crystal	symmetry	system	theory	remark	result
OsW2B2	Pnnm	-	r²SCAN	-	Os-site Vzz 18.2 ×10²¹ V/m²; EFG asymmetry parameter η at the Os site 0.58; Os NQCC (absolute value) 379 MHz; highest nuclear quadrupole resonance frequency of osmium 200 MHz
RhFeLa2Si2	P-4m2	-	r2SCAN + SOC	-	mL(Fe) with spins along the c direction 0.036 Bohr magnetons; orbital contribution to the Fe magnetic moment with spins oriented along the a axis 0.065 Bohr magnetons
AuAgLa4	P4/mcc	-	r²SCAN	-	La-site Vzz 11.1 ×10²¹ V/m²; EFG asymmetry parameter η at the La site 0.50; La NQCC (absolute value) 55.1 MHz; highest nuclear quadrupole resonance frequency of lanthanum 11.5 MHz; Ag-site Vzz -1.05 ×10²¹ V/m²; EFG asymmetry parameter η at the Ag site 0.00
Sr4CrNb3O12	Im-3m	-	r²SCAN	-	Curie point 473 K; TMF 557 K; paramagnetic Curie–Weiss temperature 557 K
BaMg9In2	I41/amd	-	r²SCAN	-	average Mg Bader charge 0.70 e
ScCu2YO2Se2	P4mm	-	HSE06 + SOC	-	undoped a-axis Seebeck coefficient at 900 K 590 uV/K; thermopower S (undoped, c direction, 900 K) -1061 uV/K
Ca2HfZrO6	P21/c	Al on Hf's site, in the growth that favours it most	r2SCAN with HSE06 band edges	-	charge-state 0 formation energy (EF at the VB maximum) 1.96 eV; charge-state -1 formation energy (EF at the VB maximum) 3.11 eV
Pt2Ni5Fe	I4/mmm	-	r2SCAN + SOC	-	mL(Fe) with spins along the c direction 0.048 Bohr magnetons; mL(Pt) with spins along the c direction 0.063 Bohr magnetons; orbital contribution to the Fe magnetic moment with spins oriented along the a axis 0.049 Bohr magnetons; orbital contribution to the Pt magnetic moment with spins oriented along the a axis 0.083 Bohr magnetons
BaSr2Pt	Cmcm	-	r2SCAN+rVV10	-	Pt-site Vzz -18.2 ×10²¹ V/m²; EFG asymmetry parameter η at the Pt site 0.60
PtSi (100) (Pnma) contact on PbBrF (001) (P4/nmm)	-	-	r2SCAN+rVV10 with HSE06 band edges	this method failed a lab check: a barrier's change between two metals on one substrate	Schottky barrier height for electrons 0.82 eV
CoCeF6	R-3m	-	HSE	-	computed band-gap energy 2.07 eV
AuSrAs2	Cmcm	197Au nuclear gamma resonance (NGR) spectrum	r²SCAN	-	quadrupole splitting (QS) at the Au site -1.42 mm/s; Au-site Vzz -11.7 ×10²¹ V/m²; EFG asymmetry parameter η at the Au site 0.95
PtPdNiCr	I-4m2	-	r²SCAN	-	Pt-site Vzz 5.21 ×10²¹ V/m²; EFG asymmetry parameter η at the Pt site 0.54
Zn2IrBa	Cmcm	-	r²SCAN	-	Ir NQCC (absolute value) 436 MHz; highest nuclear quadrupole resonance frequency of iridium 219 MHz
CoPd4Au	Pmmm	-	r²SCAN	-	Au NQCC (absolute value) 42.7 MHz; highest nuclear quadrupole resonance frequency of gold 23.7 MHz
Al7GaN8	Cm	-	r²SCAN	signs depend on the cell's orientation	r53 0.41 pm/V; r62 0.41 pm/V
ZrO2 (100) (Pca2_1) on a Ge4As2Te7 (0001) (R-3m) substrate	-	-	r2SCAN+rVV10 with HSE06 band edges	-	valence band lineup (film measured from the substrate) -3.31 eV; conduction band lineup (film measured from the substrate) 2.07 eV
IrPuKO6	Imma	-	r2SCAN+U	-	Ir NQCC (absolute value) 199 MHz; highest nuclear quadrupole resonance frequency of iridium 99.6 MHz
PtAg3	R-3m	-	r²SCAN	-	Pt-site Vzz 0.76 ×10²¹ V/m²; EFG asymmetry parameter η at the Pt site 0.00
In2ZnTe3S	P1	-	r2SCAN+rVV10	-	√⟨u_a²⟩ of Zn at 298 K 0.128 Å; root mean square displacement (RMSD) of Zn along the crystallographic b axis at 298 K 0.130 Å; rms vibrational amplitude of zinc in the c direction at 298 K 0.127 Å; √⟨u_a²⟩ of In at 298 K 0.126 Å; root mean square displacement (RMSD) of In along the crystallographic b axis at 298 K 0.124 Å; rms vibrational amplitude of indium in the c direction at 298 K 0.119 Å
BaZrN2	P4/nmm	Zr vacancy	r2SCAN with HSE06 band edges	-	(−3/0) charge transition level above the VBM 1.24 eV; (−3/0) charge transition level below the CBM 0.83 eV
IrTaTi4	C2/m	-	r²SCAN	-	Ir NQCC (absolute value) 134 MHz; highest nuclear quadrupole resonance frequency of iridium 70.5 MHz
Al4GaNi5	P4/mmm	-	r²SCAN	-	energy of the lowest plasmon mode 17.98 eV; bandwidth of hyperbolic dispersion 0.00 eV
V2BaTeO8	P2_1/c	vanadium-on-Te antisite defect	r2SCAN with HSE06 band edges	-	zero-phonon line (ZPL) for electron capture at q = +1 2.13 eV; Franck–Condon relaxation energy on electron trapping by the +1 charge state 0.78 eV; average phonon energy ⟨ħω⟩ for electron trapping at a defect of charge +1 77 meV; Huang–Rhys factor S (lower bound, electron capture, q = +1) 10.0; classical electron capture barrier for charge state +1 0.59 eV; luminescence band maximum for radiative capture of an electron by the defect with charge +1 1.36 eV